tetragonal MoSi2 in I4/mmm, no. 139, Cu diffusing by the vacancy mechanism, replacing molybdenum, with a molybdenum-site vacancy as its partner
functional: optB86b-vdW on r2SCAN geometries
remark: not checked against measurements; an upper bound; activation energies built on it missed their lab check
Em in the (001) plane: 5.90 eV
upper limit on the migration energy for diffusion in all three dimensions: 6.43 eV
highest saddle-point energy for solute jumps, relative to the most stable solute–vacancy pair: 2.41 eV

wurtzite ZnO in P6_3mc, no. 186, v_Zn-mediated Ti_Zn diffusion, path: the lowest for long-range travel within one plane, charge 0
functional: DFT-HSE06
remark: not checked against measurements
E_mig: 1.73 eV

w-AlN, O_i diffusion, path: the lowest for long-range travel within one plane, charge -2
functional: DFT-HSE06
remark: not checked against measurements
E_mig: 1.18 eV
ΔVm (> 0 if the migration barrier rises under compression): 2.6 Å^3
rate of change of the diffusion barrier with equibiaxial tensile strain in the (001) plane: -72 meV/%
lower limit over orientations of the slope of hopping barrier versus tensile strain, uniaxial loading along [100]: -81 meV/%
largest (most positive) strain coefficient of the migration energy among orientations, under uniaxial tension along [100]: 27 meV/%

bixbyite In2O3, Al_i diffusion, path: the lowest for long-range travel, charge +3
functional: DFT-r2SCAN
remark: not checked against measurements
E_mig: 1.62 eV
ΔVm (> 0 if the migration barrier rises under compression): -3.5 Å^3
strain derivative of the migration barrier for biaxial strain in the (001) plane (tensile positive), minimum over orientations: -18 meV/%
maximum ∂Em/∂ε_biax over orientations, (001) plane, tensile strain positive: 64 meV/%
lower limit over orientations of the slope of hopping barrier versus tensile strain, uniaxial loading along [110]: -45 meV/%
largest (most positive) strain coefficient of the migration energy among orientations, under uniaxial tension along [110]: 89 meV/%